Simulation summary

We ran DD-r²SCANH on Ba2SrH3O3Br3 (space group R3, No. 146) (ε_[11-20] = -1%, uniaxial) and found that its computed band gap E_g is 7.15 eV. When MgScGe2 (space group P4/mmm, No. 123) is calculated with MACE-MPA-0 (machine-learned potential), the compression modulus is 71 GPa. When Pt2Pd2Co3Ni (space group C2/m, No. 12) is calculated with PET-OMat-S (machine-learned potential), the compression modulus is 156 GPa. We ran DFT-HSE06 on Ge3Si7 (space group I-4m2) and found that its computed smallest valence-to-conduction band gap at the same k-point is 0.935 eV and its harmonic mean of the directional hole effective masses is 0.194 m_0. We ran HSE12s on LaLiSTe (space group R-3m, No. 166) (+1.5% equibiaxial strain in (10-10)) (remark: without LO-TO splitting) and found that its ω_max(Γ) is 306 cm^-1. When antiperovskite Sr3SnO (space group Pm-3m) (+0.8% uniaxial strain along [001]) is calculated with optPBE-vdW, the softest optical mode frequency at q = 0 (negative if unstable) is 79.74 cm^-1. When Ti4Rh (space group R-3m, No. 166) is calculated with DFT-PBEsol, the DOS near E_F (about ±0.2 eV) is 1.091 states/eV per atom, the Hill-averaged shear modulus G_H is 69.62 GPa, the E_VRH is 180.5 GPa, the elastic stiffness constant C11 is 234.1 GPa, the elastic stiffness constant C12 is 111.9 GPa and the elastic stiffness constant C13 is 91.70 GPa. We ran DFT-HSE06 on ZrIrAgIn (space group F-43m, No. 216) and found that its computed band gap E_g is 0.00 eV. When VCrNi8 (space group P4/m, No. 83) (+2.4% (001) biaxial strain, out-of-plane dimension fixed) is calculated with DFT-PBEsol, the softest optical mode frequency at q = 0 (negative if unstable) is 145.3 cm^-1. When LaZn2Ge2 (space group C2/m, No. 12) is calculated with vdW-DF-cx, the DOS near E_F (about ±0.2 eV) is 0.389 states/eV per atom, the polarization-averaged intraband plasma energy is 5.269 eV and the direction-averaged ρλ is 13.42 10⁻¹⁶ Ω m². When Pt7Cu (space group Fm-3m, No. 225) is calculated with DFT-PBEsol, the electron-phonon coupling strength λ is 0.398 and the electron mean free path (EMFP) at 300 K is 7.191 nm. When Y3AgZn3Si2 (space group P-62m, No. 189) is calculated with PET-OMat-S (machine-learned potential), the compression modulus is 82 GPa. We ran DFT-r2SCAN on GeSi5C5Sn (space group P3m1, No. 156) (+1.6% equibiaxial strain in (0001)) and found that its a-axis length is 3.295 angstrom, its c-axis lattice parameter is 16.50 angstrom, its mass per unit volume is 4.194 g/cm3, its average distance from each atom to its closest neighbor is 1.947 angstrom, its min. C–1NN distance is 1.837 angstrom and its longest C–X distance (X = first-shell neighbor) is 2.199 angstrom. When NiPd2In3 (space group P-3m1) is calculated with DFT-r2SCAN, the mass per unit volume is 10.18 g/cm3, the average distance from each atom to its closest neighbor is 2.770 angstrom, the a-axis length is 4.545 angstrom, the c-axis lattice parameter is 5.616 angstrom and the ⟨d⟩ from the Ni site to its 8 NNs is 2.777 angstrom. When HfNb5Au2 (space group P-4m2, No. 115) is calculated with DFT-r2SCAN, the volume is 18.1 Å^3/atom. We ran PBEsol+D3 on LiSr2NS (space group P4/mmm, No. 123) (remark: without LO-TO splitting) and found that its ω_max(Γ) is 646 cm^-1. We ran HSE06+D3 on BiSBr (space group P2_1/m, No. 11) and found that its softest optical mode frequency at q = 0 (negative if unstable) is 33.25 cm^-1. When Cd2AlBiO6 (space group R3, No. 146) is calculated with DFT-r2SCAN, the softest optical mode frequency at q = 0 (negative if unstable) is 87.02 cm^-1. When CaNi4GeP2 (space group P4/mmm, No. 123) is calculated with MS-B86bl, the DOS near E_F (about ±0.2 eV) is 0.600 states/eV per atom. When Na2AgTlCl6 (space group R3, No. 146) is calculated with r²SCAN+SOC, the heat of formation is -1.32 eV/atom. When KS8 (space group I-4m2, No. 119) is calculated with DFT-PBEsol, the heat of formation is -0.15 eV/atom. When In3RhGa2 (space group Immm) is calculated with HSEsol, the volume is 19.4 Å^3/atom. When In3GaB2P6 (space group P3m1, No. 156) is calculated with DFT-PBEsol, the computed band gap E_g is 0.00 eV. When Y2In3Ga3P8 (space group P3m1, No. 156) is calculated with DFT-r2SCAN, the harmonic mean of the directional hole effective masses is 0.328 m_0. We ran PET-MAD-S 1.6 (machine-learned potential) on Pt2AgAu (space group P2/m, No. 10) (-1% equibiaxial strain in (001)) (remark: without LO-TO splitting) and found that its ω_max(Γ) is 209 cm^-1. We ran DFT-PBEsol on HfZr3O8 (space group P1) and found that its Hill-averaged shear modulus G_H is 93.40 GPa, its E_VRH is 240.0 GPa, its ω_max(Γ) of the simulation cell is 741.4 cm^-1, its energy relative to the composition-weighted average of HfO2 and ZrO2 in their P21/c forms is 0.310 meV/atom, its Poisson's ratio (Voigt–Reuss–Hill average) is 0.285 and its longitudinal wave velocity of the polycrystalline aggregate is 6.689 km/s. We ran DD-PBE0 on Cs2CaTe2 (space group Ibam, No. 72) and found that its computed band gap E_g is 3.76 eV. We ran DFT-r2SCAN on Sn4SSeTe2 (space group R-3m, No. 166) (at 3 gigapascals) and found that its a-axis length is 4.276 angstrom, its c-axis lattice parameter is 41.48 angstrom, its mass per unit volume is 6.379 g/cm3, its average distance from each atom to its closest neighbor is 2.972 angstrom, its min. S–1NN distance is 2.889 angstrom and its longest S–X distance (X = first-shell neighbor) is 2.889 angstrom. When CsOsF6 (space group R-3) is calculated with vdW-DF-cx, the compression modulus is 14 GPa. When Mg5S3Se2 (space group Cm) is calculated with DFT-HSE06, the heat of formation is -1.50 eV/atom. We ran MACE-MPA-0 (machine-learned potential) on AgIn2NiBiSb (space group C2, No. 5) and found that its volume is 22.6 Å^3/atom. When Be2Zn3CdSe2Te4 (space group C2, No. 5) (ε_[100] = -2%, uniaxial) is calculated with PET-OMat-S (machine-learned potential), the softest optical mode frequency at q = 0 (negative if unstable) is 45.12 cm^-1.